Si dangling bond back-bonded to three C atoms near the Al2O3/4H-SiC(0001) interface, 0.9 Å into the 4H-SiC from interface 1, the Si face, (0001), of 4H-SiC against Al2O3, total charge -1, reaction: among the atoms of Si-H + H in a bond of the channel, a step that breaks C-H, Si-H, O-Al and Al-O and forms Si-C, Si-H, O-Al, Al-O, Al-H, Al-O, O-Al and Al-H
functional: DFT-HSE06
remark: one path at one site in one model; not checked against measurements
energy of the initial state relative to the neutral dangling bond alone, H2 in the gas and an electron at the conduction edge of 4H-SiC: 1.40 eV
energy of the final state relative to the neutral dangling bond alone, H2 in the gas and an electron at the conduction edge of 4H-SiC: -1.05 eV